Simulation summary

B$_2$PN in P$\bar{4}$m2, N-site O, substituted fraction x = 1/8; mBJ (remark: doubtful); net spin moment of the cell: 0.258 μB; largest spin moment on one atom: 0.035 μB
Al$_3$AsSb$_2$ in P3m1, neutral Sb vacancy (site 4 of 4), periodic cell with 36 atoms; GGA-PBEsol (remark: doubtful); net spin moment of the cell: 0.499 μB; largest spin moment on one atom: 0.028 μB
MoTe2, neutral Mo vacancy in a sheet, 36-atom cell; GGA-PBEsol (remark: doubtful); net spin moment of the cell: 0.496 μB; largest spin moment on one atom: 0.044 μB
B1 BaTe, neutral Te vacancy, periodic cell with 32 atoms; DFT-LDA (remark: doubtful: the moment doesn't fit the electron count, so bands are partly filled on this k-mesh); net spin moment of the cell: 0.750 μB; largest spin moment on one atom: 0.016 μB
Li2BaMgP2O8 in P-3, Si substituting for P, 1 in 6; GGA-PBEsol; net spin moment of the cell: 1 μB; largest spin moment on one atom: 0.328 μB
Ga$_5$AlN$_6$ in R3, Ga-site Fe (site 1 of 3), doped with 10% iron; r²SCAN; net spin moment of the cell: 5 μB; largest spin moment on one atom: 3.903 μB
AlF$_3$ in Pm$\bar{3}$m, Al-site Zn, doped with 25% zinc; PBE+U; net spin moment of the cell: 1 μB; largest spin moment on one atom: 0.088 μB
HfSnO$_4$ in Pmma, O-site N (next to 1 Hf and 1 Sn), doped with 6.25% nitrogen; DFT-LDA; net spin moment of the cell: 1 μB; largest spin moment on one atom: 0.309 μB